First-principles data

Q: What does ωB97X-D3(BJ) give for the gas-phase silylation MnCp2 + SiH4 → Mn(SiH3)Cp + CpH?
A: The length of the reacting H–Si bond in the second reactant is 1.48 Å and the Mayer bond order in reactant 2 of the H–Si bond involved in the reaction is 0.96.

Task: estimate the ωB97X-D3(BJ) result for the addition channel of the gas-phase WOF<sub>4</sub> + SiH<sub>4</sub> reaction leading to W(SiH<sub>3</sub>)(OH)F<sub>4</sub>.
Answer: separation in the product of the hydrogen and silicon atoms whose bond was cleaved 4.31 Å and Mayer bond order (MBO) of the cleaved H–Si bond in the product 0.02

Q: What does ωB97X-D3(BJ) give for the transition state of the gas-phase addition Mo((CH3)3CN)2Cl2 + SiH4 → Mo((CH3)3CNH)((CH3)3CN)(SiH3)Cl2 (singlet pathway)?
A: The r_H–Si (breaking bond) is 1.92 Å, the breaking-bond H-Si MBO is 0.30, the Mo···Si separation in the nascent bond is 2.61 Å, the Mayer bond order of the forming Mo-Si bond is 0.73, the H···N separation in the nascent bond is 1.40 Å and the Mayer bond order of the forming H-N bond is 0.34.